Task: estimate the r2SCAN+rVV10 with HSE06 band edges result for Pt3Sn(111) on a Ta2O5(100) substrate.
Answer: Schottky barrier Φ_n 1.09 eV

Q: What does r2SCAN+rVV10 with HSE06 band edges give for 1L-CdCl2/1L-HfSe2?
A: The conduction-band offset (CdCl2 minus HfSe2) is 1.22 eV.

Q: What does r2SCAN+rVV10 with HSE06 band edges give for the PdCoO2(01-12)/LaYO3(001) interface (remark: this method failed a lab check: a barrier's change between two metals on one substrate)?
A: The Schottky barrier Φ_n is 4.07 eV and the Schottky barrier Φ_p is 2.28 eV.

Task: estimate the r2SCAN+rVV10 result for Pm-3m TiRu(100) on I41/a ZrGeO4(001) (remark: this method failed a lab check: work of separation).
Answer: work of separation 2.88 J/m2